RPBE//rev-vdW-DF2 predicts that the fragmentation of surface-bound Mo(NH)(PF₃)₄ into surface-bound Mo(NH)(PF₃)₃ and PF₃ on the (001) face of beta-Mo₂N terminated by molybdenum and nitrogen (remark: this method puts whole depositions too far uphill; a bond is so stretched that an adsorbate may be little more than its pieces) has a reaction energy at infinite separation of the adsorbed species of -0.74 eV.
PBEsol + Kubo-Greenwood gives N atoms dispersed at random in the lattice interstices of AlTi (#123) (mean over directions with stationary atoms, 5.9 defects for every 100 sites of the host lattice) (remark: not checked against measurements) a residual (zero-temperature) resistivity of 50.6 micro-ohm cm and a residual electrical resistivity normalized by defect concentration of 8.6 μΩ cm per % of sites.
transition-state theory on RPBE//r²SCAN+rVV10 predicts that the reaction O-InMe2* + tBuOH → O-InMe(OtBu)* + CH4 (co-reactant's ligand exchange; following O-H* + InMe3 → O-InMe2* + CH4; the grafted In is bonded to one O and one OH of the surface) on (101) face of α-cristobalite (SiO₂) bearing 4.9 single silanols (≡Si–OH) per square nanometre (computational cell spanning 1.63 nm^2) (remark: r2SCAN+rVV10 missed its lab check on barriers) has a log10(k/s⁻¹) from the adsorbed state at 100 °C of -3.6, a log10(k/s⁻¹) from the adsorbed state at 200 °C of 0.0, a log10(k/s⁻¹) from the adsorbed state at 300 °C of 2.3 and a log10(k/s⁻¹) from the adsorbed state at 400 °C of 4.0.
DD-PBE0 on HSE06 geometries gives a C–Sn defect pair (C(O)–Sn(Ga)) in monoclinic Ga₂O₃ (charge 0, spin 1/2, on the Ga site with 6 O at a mean 2.00 Å and the O site with 3 Ga at a mean 1.87 Å, about Cs symmetry, nucleus: O with 3 Ga at 1.84 to 1.97 Å, 2.95 Å from the atom with the most spin) (remark: this charge is never the stable one) a Fermi contact hyperfine coupling a_iso of ¹⁷O of -14.8 MHz, an anisotropic ¹⁷O hyperfine coupling constant b (A∥ = a + 2b) of -4.88 MHz, a ¹⁷O nuclear quadrupole coupling e²Qq/h of 6.56 MHz and a spin-up minus spin-down electron count in the atom's Voronoi cell of 0.034 electrons.
r²SCAN+rVV10 on rescaled r²SCAN geometries predicts that S bound to the V vacancy in VSi₂ (#180) (6 Si and 1 V around S, counting V vacancy formation relative to pure V, S supplied by H₂S with loss of H₂) (remark: not checked against measurements) has an energy of solution ΔE_sol (ZPE not included) of 5.12 eV and a ZPE-corrected solution energy (ZPE from r2SCAN) of 5.04 eV.
r²SCAN gives the polar Pca2₁ phase of Hf₀.₅Zr₀.₅O₂ with 12.5 cat.% Gd and F on 6.25% of anion sites (zero stress, single Hf₁₄Zr₁₄Gd₄O₆₀F₄ SQS, single domain, axis 1 ∥ long axis, axis 3 ∥ P (fluorite reference)) (remark: not checked against measurements) an elastic stiffness constant C11 of 345 GPa, an elastic stiffness constant C22 of 372 GPa, an elastic stiffness constant C33 of 365 GPa, an elastic stiffness constant C23 of 129 GPa, an elastic stiffness constant C13 of 108 GPa and an elastic stiffness constant C12 of 138 GPa.
PBEsol ΔSCF on r²SCAN+rVV10 geometries predicts that an In atom (in CH3In; bonded to C, and to Cl and Si of the surface) of reacted InMe3 (split into CH3ClIn (with Cl from the slab, on Si) and C2H6 (with no bond to the surface)) on Si₀.₅Ge₀.₅(100)-(2×1) slab whose dimer atoms each carry one Cl (θ = 0.82 nm⁻²) (remark: not checked against measurements; one random arrangement of the alloy; other products may be lower) has a core-level shift (CLS) of In 3d5/2 relative to indium coordinated by 3 C in a free trimethylindium molecule of -0.38 eV.
r²SCAN+rVV10 predicts that the etch step (*Si)(*SiH)2Si• + CF4(g) → (*Si)(*SiH)2SiF + CF3(g) (the dangling bond taking F from CF4) on Si(110) with a monolayer of H (one on each outermost Si atom) (lateral cell size: 1.25 nm²) has a Si-F distance at the transition state (a bond that the reaction forms) of 2.05 Å, a fluorine–carbon separation in the transition state for the bond that breaks of 1.71 Å and a lower bound on the imaginary frequency of the transition state of 685 cm-1.
LAK on r²SCAN geometries predicts that an O atom (bonded to 4 Zn; 2.50 Å from the defect) at interstitial H (charge -1; as H on metal; nearest metals Zn at 1.7 Å, In at 1.9 Å, Zn at 2.7 Å, Zn at 2.8 Å and Zn at 3.0 Å) in non-crystalline In-Zn oxide of metal composition In:Zn = 1:5 (remark: such values missed their lab check; a learned potential made the glass; usually not the lowest form at this charge; includes a lasting rearrangement of the glass) has a ¹⁷O quadrupole coupling C_Q (eQV_zz/h) of -1.75 MHz.
HISS gives an O–H defect pair (O(As)–Hᵢ) in zincblende GaAs (#216) (total spin moment of 1 μB in the +1 charge state and 0 μB in the 0 charge state, with a metastable structure in the 0 charge state) (remark: one charge is never the lowest (negative U); it has rearranged away from the named sites; one vibration describes it poorly; from an extrapolated curve; such barriers missed their lab check, and real ones can be far lower) a ΔEb for h⁺ capture (Marcus), initial charge state 0 of 0.00 eV.
optB88-vdW//rev-vdW-DF2 gives atomic O adsorbed on Mo(321) precovered with 1.2 ethylbenzene per nm² (1.67 nm² cell, PhEt: ethylbenzene) (remark: the same calculation in rev-vdW-DF2 missed its lab check on clean surfaces; the clean surface's cell may differ in width) an E_ads − E_ads(clean surface), positive if weaker of -0.12 eV.
r²SCAN gives the Mo-doped Σ3 (112)[11̄0] symmetric tilt grain boundary of fcc Ir (areal solute density 1.38 atoms/nm²) (remark: this method missed its lab check; the solute's site lies off the boundary plane) a strongest-binding-site segregation energy, relative to the most stable site in bulk Ir (negative if bound) of 0.10 eV.
RPBE//r²SCAN+rVV10 predicts that the etch step CH3Cl(g) → CH3 (on 1 Al) + Cl (on 1 Al) (CH3Cl breaking its C-Cl bond) on clean Al(111) (in-plane supercell area: 1.10 nm2) (remark: not checked against measurements) has an intrinsic activation energy (relative to the adsorbed reactant) of 0.69 eV, an ETS − E_separated reactants of 0.78 eV, an energy barrier for the back reaction of 2.00 eV and an effective barrier, defined as the largest rise from any state to a later state of 0.78 eV.
r²SCAN gives an O atom (bonded to 3 Ga and 1 Zn; to 2 Ga and 2 Zn without the defect; 3.92 Å from the defect) at an O vacancy holding two H (charge +2; as one H on metal and a hydroxyl; the missing O was bonded to 2 Ga and 1 Zn; nearest metals Ga at 1.5 Å, Zn at 2.4 Å, Ga at 2.5 Å, Zn at 3.1 Å and Zn at 3.3 Å) in non-crystalline Ga-Zn oxide of metal composition Ga:Zn = 1:1 (remark: not checked against measurements; a learned potential made the glass; without the cell's charged background, about 0.2 eV higher per unit of positive charge; with the core hole its sign may differ) an initial-state O 1s core-level binding energy shift relative to the O average in the defect-free film of -0.40 eV and an O 1s BE shift (initial state only, same atom, defective minus pristine) of 0.34 eV.
r²SCAN gives an extra Rh atom in amorphous sp²-bonded BN (charge state +1, averaged over cells) (remark: the glass is a bond-switching model; a saddle is unconfirmed) a q_Bader(Rh) at the migration saddle of 0.34 e, a saddle-point net spin moment for migration of 0.0 μ_B, a d_min(Rh–X), X = any atom, migration saddle point of 1.98 Å and a glass strain energy at the top of the migration barrier of 0.28 eV.
B2GP-PLYP-D3(BJ)//ωB97X-D3(BJ) gives the gas-phase dissociative electron attachment e⁻ + Sc(OH)(OEt)2 → Sc(OEt)2⁻ + OH (remark: not checked against measurements) a reaction threshold energy from thermochemistry at 0 K of 4.78 eV.
RPBE on r²SCAN geometries gives phosphorus interstitial in amorphous Ti₄₂Si₈N₅₀ (starting positions at the largest voids, after relaxation, mean over sites) (remark: not checked against measurements; a learned potential made the glass; the glass settled further at some sites) a dissolution energy relative to bulk P of -0.06 eV.
PBE0-D3(BJ) on r²SCAN+rVV10 geometries gives the reaction Se-Se + HBr → Se-Br + H-Se of one molecule with one Se-Se bond in vitreous GeSe₂ (at one 2.34 Å bond picked for a low transition state and for a low product, with the attacked Se bonded to 1 Se and 1 Ge, and the leaving Se to 1 Se and 1 Ge at an angle of 101° to the bond) (remark: barely checked against measurements; a learned potential made the glass; other bonds change too; probably about 0.2 eV too low, to judge by coupled cluster on molecules; the highest of 2 saddles) a barrier to reaction from the molecule's energetically most favourable state beside the bond of 1.25 eV.
harmonic transition-state theory on optB88-vdW//rev-vdW-DF2 gives the reaction Ru(tmm)(CO)3* → Ru(CO)3* + tmm* on Al-terminated RuAl(100) precovered with 3.1 CH3CH(CH2)CH3 per nm² (1.61 nm² cell, tmm: trimethylenemethane) (remark: the same calculation in rev-vdW-DF2 missed its lab check on clean surfaces' barriers; only an estimate, as no saddle converged; may be too fast, as any rise to the separated fragments isn't counted) a log10 of the forward rate constant in s⁻¹ at 200 °C of -17.5, a log10 of the forward rate constant in s⁻¹ at 300 °C of -12.2, a log10 of the forward rate constant in s⁻¹ at 400 °C of -8.5 and a log₁₀ of the reaction probability per gas-surface collision at 300 °C, without blocking by the layer of -18.7.
r²SCAN predicts that a C dangling bond (backed by three Si) with added OH near the interface of Al2O3 on 4H-SiC(0001) (4H-SiC(0001̄) C-face/Al₂O₃, interface no. 2, 1.0 Å on the semiconductor side) (remark: one site in one model; one charge is only metastable; a lower structure may be missing; includes a wider rearrangement of the stack; involves a charge that breaks a bond of the interface's own; the carrier is trapped on other atoms nearby; its depth differs with its charge; the same calculation in HSE06 missed its lab check) has a defect level (-1/-2) above EV of 4H-SiC of -0.23 eV.
r²SCAN gives an O atom (neighbours Ga at 1.88 Å (which has 4 O), Ga at 1.89 Å (4 O), Ga at 1.91 Å (4 O)) in non-crystalline Ga-Zn oxide of metal composition Ga:Zn = 5:1 (pristine, quenched model 5) (remark: not checked against measurements; a learned potential made the glass) an initial-state O 1s core-level binding energy shift relative to the O average in the defect-free film of 0.61 eV.
RPBE predicts that diffusion of the Ti vacancy along the Σ11 (113)[1-10] symmetric tilt grain boundary in rock-salt TiN (remark: not checked against measurements) has a migration activation energy Ea,m parallel to [332̄] of 2.43 eV.
HSE06//r²SCAN+rVV10 gives Ni adatom on clean anatase-TiO₂(101), single-adatom limit (remark: the same calculation in r2SCAN+rVV10 missed its lab check on barriers; the adatom is metastable, as it's lower once it enters or rearranges the surface; it may sink or react before it hops; it lies within the top layers, so is no ordinary adatom; the program warned about an electronic state; assumes that the spin changes freely along the path) an Ed (hopping, easiest direction) of 1.097 eV and a hopping diffusion barrier E_hop along the next-easiest direction after the easiest of 1.624 eV.
r²SCAN on HSE06 geometries gives a Nb–F defect pair (Nb(Hf)–Fᵢ) in baddeleyite-type HfO₂ (charge +1, spin 1/2, about C1 symmetry, nucleus: Nb with 7 O at 1.90 to 2.28 Å, part of the defect, 3.88 Å from the atom with the most spin) a spin-up minus spin-down electron count in the atom's Voronoi cell of 0.000 electrons.
r²SCAN with half a core hole predicts that an O atom (neighbours Ga at 1.86 Å (which has 5 O), Ga at 1.90 Å (5 O), Zn at 2.02 Å (5 O)) in amorphous In-Ga-Zn-O (In:Ga:Zn = 2:2:1) (no defects, quench #5, broadening = 1 eV, energy calibrated to expt. ZnO peak) (remark: such values missed their lab check; a learned potential made the glass) has a X-ray absorption onset E_onset at the O K edge (0.25 Mb criterion) of 532.26 eV, an E_centroid (O K-edge XAS, 528–548 eV) of 539.42 eV, an E_peak (O K-edge XAS, peak 1 of 4) of 535.4 eV, an E_peak (O K-edge XAS, 2nd of 4 peaks) of 537.8 eV, an O K-edge absorption peak energy (3rd of 4 peaks) of 541.9 eV and an energy of the 4th of 4 peaks in the oxygen K-edge X-ray absorption spectrum of 545.6 eV.
PW6B95-D3(BJ)//ωB97X-D3(BJ) predicts that the pre-reaction complex of the gas-phase ligand exchange Pt(CH₂CHCH₂)₂ + BH₃ → PtH(CH₂CHCH₂) + BH₂CH₂CHCH₂ (S = 0) (remark: not checked against measurements) has an enthalpy minus the summed enthalpies of the isolated reactants, all at 298 K of -48.6 kJ mol⁻¹.
DD-RSH-CAM gives Ru in an interstitial position in ordered Ga₀.₂₅Al₀.₇₅P (#215) (ordered phase of the alloy) (remark: a lower state may be missing; less sure for a partly filled d or f shell; a charge may not be stable; this method missed its lab check) a trap level Et − Ev (0/−2) of 2.42 eV and a trap depth Ec − Et (0/−2) of 0.04 eV.
HSE06 predicts that O_i in the interfacial region of SiO₂ on Si(110) (interface 2, 5.7 Å into a-SiO₂, bonds to 1 H + 1 O (q = 0) and to 1 H + 1 Si (q = -2)) (remark: one site in one model; the defect moves or rebonds away from this site; not converged with the cell's size; this method missed its lab check) has a Fermi energy relative to the Si VBM at which charge states 0 and -2 are equally stable of 0.69 eV, a separation of the Si conduction-band bottom from the 0/-2 charge-state transition level, E_CBM − ε of 0.44 eV, a 0/-2 trap level above the valence band edge of amorphous SiO₂ of 4.28 eV and a trap depth below the conduction band of amorphous SiO₂, 0/-2 transition of 3.19 eV.
LAK on r²SCAN geometries predicts that an O atom (bonded to 3 In; 2.56 Å from the defect) at an O vacancy holding one H (charge +1; as H on metal; the missing O was bonded to 4 In and 1 Zn; nearest metals Zn at 2.1 Å, In at 2.3 Å, In at 2.3 Å, In at 2.5 Å and In at 2.7 Å) in non-crystalline In-Zn oxide of metal composition In:Zn = 2:1 (remark: such values missed their lab check; a learned potential made the glass) has a ¹⁷O quadrupole coupling C_Q (eQV_zz/h) of 4.94 MHz.
B3LYP-D4/C-PCM with 12 explicit outer waters predicts that the [Hf(C₆H₅O)(OH)₃(H₂O)₂] species in an aqueous medium (octahedral, singlet, ligand bound by 1 phenolic O; ligand, in any protonation state: phenolate) has a mean bond length from Hf to the ligand's phenolic O of 2.040 Å, a Hf–O(H) bond length (avg.) of 2.046 Å, a Hf–water bond distance (avg.) of 2.303 Å, a no. of H-bonds donated to outer H₂O of 4 and a no. of H-bonds accepted from outer H₂O of 5.
RPBE//rev-vdW-DF2 predicts that Ru(cyclo[CH₂CHCHCHCHCH]) adsorbed on Ru(101̄5) precovered with 11.8 O atoms per nm² (periodic surface cell of 1.35 square nanometres) (remark: the same calculation in rev-vdW-DF2 missed its lab check on clean surfaces; the layer rearranges into a higher form than its reference, and a lower one may exist; an adsorbate's ring lies on the surface, and has nearly left its metal; the search may have missed a lower arrangement of the layer; it binds differently on the clean surface) has an E_ads − E_ads(clean surface), positive if weaker of 1.95 eV.
rev-vdW-DF2 gives the band of the antisymmetric C-H stretch of CH2 bonded to C and Zn (mixed with the antisymmetric C-H stretch of CH3 bonded to C; one mode per cell) at the reacting site after the step ZnEt2 → ZnEt* + Et* on clean Rh(111) (slab model with a cell area of 1.0 nm²) (remark: not checked against measurements; the product may have lower forms) an infrared band strength per cell for out-of-plane polarisation of 0.2 km/mol.